Simulation summary

Crystal & Symmetry & Case & Theory & Remark & Result & experiment \\
\hline
trigonal Ca$_{3}$HfTiMnO$_{9}$ & P3m1 & - & HSE & - & computed energy band gap 3.52 eV & - \\
Pb3HgTe4 & P4/mmm & at 4 GPa & GGA-PBEsol & - & atomic volume 29.6 A^3/atom & - \\
C5H7Br2N5 & Pnma & - & LDA & - & electron band mass 2.37 mₑ & - \\
triclinic ReTe$_{2}$Cl$_{12}$ & P$\bar{1}$ & uniaxially strained by -1.2% along [001] & B1WC & - & total magnetic moment per atom 0.20 Bohr magnetons per atom & - \\
hexagonal La$_{3}$CuZrS$_{7}$ & P6$_{3}$ & - & PET-OMat-S (machine-learned potential) & - & shear modulus (VRH average) 8.16 GPa; Young's modulus E in the Hill approximation 23.26 GPa; elastic modulus C$_{11}$ 68.14 GPa; elastic modulus C$_{12}$ 44.11 GPa; elastic modulus C$_{13}$ 45.25 GPa; elastic modulus C$_{33}$ 63.53 GPa & - \\
tetragonal Y$_{2}$Ni$_{4}$AlSi$_{3}$ & P$\bar{4}$m2 & -1.6% isotropic strain within the (001) plane & PET-OMat-S (machine-learned potential) & - & atomic volume 15.0 A^3/atom & - \\
cubic CdZn & Pm$\bar{3}$m & - & r²SCAN & - & DOS within ~0.2 eV of E$_{F}$ 0.361 states/eV per atom & - \\
tetragonal Ag$_{3}$SiTe$_{4}$ & I$\bar{4}$2m & - & HSE & doubtful: it includes the strain energy of another functional's geometry & formation energy from the elements -0.12 eV/atom & - \\
hexagonal Hf$_{4}$CdC$_{2}$As & P$\bar{6}$m2 & - & LDA & - & DOS within ~0.2 eV of E$_{F}$ 0.560 states/eV per atom & - \\
cubic La$_{6}$In$_{2}$N & Fm$\bar{3}$m & - & GGA-PBEsol & - & formation energy from the elements -0.61 eV/atom & - \\
orthorhombic Zn$_{2}$PN$_{3}$ & Cmc2$_{1}$ & -1% isotropic strain within the (001) plane & HSE & - & atomic volume 10.3 A^3/atom & - \\
cubic Co$_{5}$O$_{8}$ & F$\bar{4}$3m & - & PBEsol+SOC & - & DOS within ~0.4 eV of E$_{F}$ 0.870 states/eV per atom; highest spin magnetic moment among all atomic sites 2.534 μB; maximum absolute site-resolved orbital moment m$_{orb}$ 0.126 μB & - \\
Y3GaSe2 & C2/m & - & PET-OMat-S (machine-learned potential) & - & bulk elastic modulus 61 GPa & - \\
AlO3Ti & Pnma, No. 62 & - & r²SCAN & - & DOS within ~0.4 eV of E$_{F}$ 0.225 states/eV per atom; degree of spin polarisation around E$_{F}$ 99.94 %; highest spin magnetic moment among all atomic sites 0.923 μB & - \\
triclinic HfTe$_{2}$I$_{2}$ & P$\bar{1}$ & - & vdW-DF3-opt1 & doubtful: it includes the strain energy of another functional's geometry & formation energy from the elements -0.85 eV/atom & - \\
Cs5AuO2Te & P4/mmm & +0.75% uniaxial strain along [001] & GGA-PBEsol & - & photon energy at which the absorption coefficient reaches 10 μm⁻¹ 2.565 eV; power reflection coefficient at 589 nm 16.41 %; n(589 nm) 2.360; k (589 nm) 0.060; n(193 nm) 1.571; k (193 nm) 1.022 & - \\
cubic NaTaO3 & Pm-3m & - & PBEsol+SOC & - & computed minimum direct energy gap 2.705 eV & NaTaO3 (perovskite, Pnma): band gap 4.0 eV (powder, solid-state synthesis at 850 °C) \\
V6GaFe & Pm-3 & - & LDA & - & DOS within ~0.2 eV of E$_{F}$ 0.902 states/eV per atom & - \\
Ga5N4P & I-4m2 & on the lattice of Al5N4P & GGA-PBEsol & - & DOS within ~0.2 eV of E$_{F}$ 0.045 states/eV per atom & - \\
orthorhombic Mg$_{6}$Zr$_{3}$Sc$_{5}$ & Amm2 & Amm2 ordering, 25% unlike pairs & MACE-MPA-0 (machine-learned potential) & - & formation energy from the elements -0.03 eV/atom & - \\
rhombohedral MgCd$_{6}$S$_{3}$Se$_{4}$ & R3m & - & r²SCAN & - & computed minimum direct energy gap 0.545 eV & - \\
tetragonal CuCdGe$_{2}$As$_{4}$ & I$\bar{4}$ & -2.4% isotropic strain within the (001) plane & HSE & - & computed energy band gap 0.00 eV & - \\
orthorhombic KCu$_{2}$PSe$_{4}$ & I222 & - & SevenNet-l3i5 (machine-learned potential) & - & atomic volume 26.0 A^3/atom & - \\
rhombohedral zirconium(IV) nitride (Zr$_{3}$N$_{4}$) & R$\bar{3}$m & - & PET-OMat-S (machine-learned potential) & - & formation energy from the elements -1.58 eV/atom & - \\